Q: What does LDA on r²SCAN+rVV10 geometries give for an orthorhombic (Pca2_1) Hf₀.₅Zr₀.₅O₂(001) ferroelectric capacitor with O-terminated RuO₂(100) electrodes at zero bias (8 cation planes thick, ordered alloy, rutile RuO2 strained to fit the film, abrupt single-domain model, polarization counted from cubic fluorite, with 1/2 O removed for each outermost cation at its top interface, polarized away from the top interface) (remark: not checked against measurements; sensitive to spin; sensitive to spin in the reference capacitor; the reference film became distorted at an interface)?
A: The Φn(top interface) − Φn(stoichiometric top interface) is -1.38 eV.

Task: estimate the TASK on r²SCAN+rVV10 geometries result for a shorted capacitor of wurtzite Al0.67Sc0.33N (0001) between Pt(111) electrodes (8 cation planes thick, ordered alloy with zigzag chains of the rarer cation, fcc Pt strained to fit the film, single domain, with 1/3 F added for each outermost cation at its top interface, polarized toward the top interface) (remark: not checked against measurements).
Answer: Φn(top interface) − Φn(stoichiometric top interface) -1.42 eV

Q: What does PBEsol on r²SCAN+rVV10 geometries give for a shorted MIM capacitor with a wurtzite AlN(0001) dielectric and Pt(111) electrodes (8 cation planes thick, fcc Pt strained to fit the film, abrupt single-domain model, with 1/3 N removed and 1/3 O added for each outermost cation at its top interface, polarized away from the top interface) (remark: not checked against measurements; an electrode reconstructed; an electrode reconstructed in the reference capacitor)?
A: The Φn(top interface) − Φn(stoichiometric top interface) is -0.10 eV.

Task: estimate the r²SCAN+rVV10 result for a short-circuited Rh(111)/Hf₀.₅Zr₀.₅O₂(111)/Rh(111) capacitor with the film in the ferroelectric Pca2_1 phase (6 cation planes thick, ordered alloy, fcc Rh strained to fit the film, abrupt single-domain model, polarization counted from cubic fluorite, with 1/2 O added for each outermost cation at its top interface, polarized toward the top interface) (remark: not checked against measurements).
Answer: Φn(top interface) − Φn(stoichiometric top interface) 0.68 eV